Calculated properties

According to HSE, a Si dopant on an O site in B-tantalum pentoxide (space group C2/c, monoclinic) (on the 4e site with 2 Ta neighbours at a mean 1.91 Å) has a distance from the Si atom to its nearest neighbour, O (charge -2) of 1.79 Å and a displacement of the Si atom from the lattice site (charge -2) of 1.41 Å.
At the HSE level, the Si interstitial in tetragonal hafnium oxide (remark: this charge state isn't settled) shows a distance from the Si atom to its nearest neighbour, O (charge +4) of 1.73 Å and a distance from the Si atom to its nearest neighbour, O (charge -2) of 1.80 Å.
At the DD-RSH-CAM level, interstitial Si in HfZrO4 (space group Cmmm) shows a distance from the Si atom to its nearest neighbour, O (charge +4) of 1.63 Å, a distance from the Si atom to its nearest neighbour, O (charge +2) of 1.66 Å, a distance from the Si atom to its nearest neighbour, O (charge -2) of 1.78 Å and a distance from the Si atom to its nearest neighbour, Hf (charge -4) of 2.54 Å.
At the r²SCAN level, a Si dopant on an O site in α-alumina shows a distance from the Si atom to its nearest neighbour, O (charge +1) of 1.83 Å, a displacement of the Si atom from the lattice site (charge +1) of 0.82 Å, a distance from the Si atom to its nearest neighbour, O (charge 0) of 1.95 Å, a displacement of the Si atom from the lattice site (charge 0) of 0.66 Å, a distance from the Si atom to its nearest neighbour, Al (charge -1) of 2.10 Å and a displacement of the Si atom from the lattice site (charge -1) of 0.20 Å.
At the DD-RSH-CAM level, the Si interstitial in t-zirconia (remark: the guest may have taken a host atom's site) shows a distance from the Si atom to its nearest neighbour, O (charge 0) of 1.66 Å.
According to r²SCAN, the Si interstitial in alpha-tellurium dioxide (space group P4₁2₁2, tetragonal) (remark: this charge state isn't settled) has a distance from the Si atom to its nearest neighbour, O (charge +4) of 1.62 Å, a distance from the Si atom to its nearest neighbour, O (charge +3) of 1.62 Å and a distance from the Si atom to its nearest neighbour, O (charge +1) of 1.62 Å.
According to DD-RSH-CAM, Si on Y's site in YAG (Y3Al5O12) (space group Ia-3d) has a distance from the Si atom to its nearest neighbour, O (charge +1) of 1.70 Å, a displacement of the Si atom from the lattice site (charge +1) of 0.93 Å, a distance from the Si atom to its nearest neighbour, O (charge 0) of 1.68 Å, a displacement of the Si atom from the lattice site (charge 0) of 0.92 Å, a distance from the Si atom to its nearest neighbour, O (charge -1) of 1.80 Å and a displacement of the Si atom from the lattice site (charge -1) of 0.75 Å.
At the DD-RSH-CAM level, the Si interstitial in rutile titanium dioxide (remark: this charge state isn't settled) shows a distance from the Si atom to its nearest neighbour, O (charge +4) of 1.61 Å and a distance from the Si atom to its nearest neighbour, O (charge +3) of 1.61 Å.
At the HSE level, a Si dopant on a Ge site in rutile germanium dioxide (space group P4₂/mnm, tetragonal) shows a distance from the Si atom to its nearest neighbour, O (charge 0) of 1.79 Å and a displacement of the Si atom from the lattice site (charge 0) of 0.00 Å.
At the r²SCAN level, the Si interstitial in ferroelectric lithium tantalate (remark: the guest may have taken a host atom's site) shows a distance from the Si atom to its nearest neighbour, O (charge +4) of 1.78 Å.
At the HSE level, the Si interstitial in c-indium oxide (remark: this charge state isn't settled) shows a distance from the Si atom to its nearest neighbour, O (charge +4) of 1.61 Å.